Q: What does r2SCAN+rVV10 give for the reaction La-O + NH3 → La-NH2 + H-O of one molecule with one La-O bond in amorphous phase of La2Hf2O7 (one scissile bond of 2.43 Å picked for a low-energy TS, attacked La centre bearing 5 O, departing O bearing 1 Hf and 2 La at 118° and 129° to the scissile bond) (remark: a learned potential made the glass; other bonds change too)?
A: The zero-point correction to the energy of the molecule beside the bond before it reacts (relative to the free gas and the empty glass) is 0.12 eV.

Q: What does r2SCAN+rVV10 give for the reaction Si-N + H2 → Si-H + H-N of one molecule with one Si-N bond in amorphous phase of Si4O5N2 (one representative 1.74 Å bond, attacked Si coordinated by 2 O and 2 N, leaving N by 3 Si at 115° and 126° to that bond) (remark: a learned potential made the glass)?
A: The zero-point correction to the energy of the molecule beside the bond before it reacts (relative to the free gas and the empty glass) is 0.11 eV and the zero-point correction to the reaction energy (from the free gas and the empty glass) is 0.28 eV.

Q: What does r2SCAN+rVV10 give for the reaction As-Se + NH3 → As-NH2 + H-Se of one molecule with one As-Se bond in amorphous As2Se3 (at one 2.43 Å bond picked for a low transition state and for a low product, with the attacked As bonded to 3 Se, and the leaving Se to 2 As at an angle of 91° to the bond) (remark: a learned potential made the glass)?
A: The zero-point correction to the energy of the molecule beside the bond before it reacts (relative to the free gas and the empty glass) is 0.08 eV, the zero-point correction to the transition-state energy (relative to the free gas and the empty glass) is -0.07 eV and the zero-point correction to the reaction energy (from the free gas and the empty glass) is -0.03 eV.

Q: What does r2SCAN+rVV10 give for the reaction Si-H + HCl → Si-Cl + H2 of one molecule with one Si-H bond in hydrogenated amorphous silicon, with 10% H (modelled as H12Si108) (at one 1.49 Å bond picked as typical, with the attacked Si bonded to 2 H and 2 Si, and the leaving H to 1 Si) (remark: a learned potential made the glass; some cells of the glass have a lower form)?
A: The zero-point correction to the energy of the molecule beside the bond before it reacts (relative to the free gas and the empty glass) is 0.04 eV, the zero-point correction to the transition-state energy (relative to the free gas and the empty glass) is 0.02 eV and the zero-point correction to the reaction energy (from the free gas and the empty glass, with the by-product removed to the gas) is -0.08 eV.

Q: What does r2SCAN+rVV10 give for the reaction P-O + HBr → P-Br + H-O of one molecule with one P-O bond in Si28B6P4O75 model of BPSG with three B and two P for every 14 Si (one 1.58 Å P–O bond picked for a low transition state and a low product, attacked P bonded to 4 O, leaving O bonded to 1 P and 1 Si at 137° to the bond) (remark: the glass is a bond-switching model)?
A: The zero-point correction to the energy of the molecule beside the bond before it reacts (relative to the free gas and the empty glass) is 0.05 eV and the zero-point correction to the reaction energy (from the free gas and the empty glass) is 0.15 eV.

Q: What does r2SCAN+rVV10 give for the reaction Si-H + H2 → Si-H + H2 of one molecule with one Si-H bond in non-crystalline SiCN hydrogenated to 21 at.% H (cell formula Si46N32C26H28) (at one 1.49 Å Si–H bond selected for a low transition-state energy, attacked Si coordinated by 1 H, 1 N and 2 C, leaving H by 1 Si) (remark: the glass is a bond-switching model; this glass's gap and easiest reactions may be those of defects)?
A: The zero-point correction to the energy of the molecule beside the bond before it reacts (relative to the free gas and the empty glass) is 0.04 eV.